Calculated properties

compound & symmetry & case & functional & distance from the C atom to its nearest neighbour, As (charge +1) [Å] & displacement of the C atom from the lattice site (charge +1) [Å] & distance from the C atom to its nearest neighbour, As (charge 0) [Å] & displacement of the C atom from the lattice site (charge 0) [Å] & distance from the C atom to its nearest neighbour, As (charge -1) [Å] & displacement of the C atom from the lattice site (charge -1) [Å] \\
\hline
ordered In0.25Al0.75As & P-43m, No. 215 & point defect C(In), ordered phase of the alloy & DD-RSH-CAM & 2.10 & 0.04 & 2.16 & 0.02 & 2.23 & 0.01 \\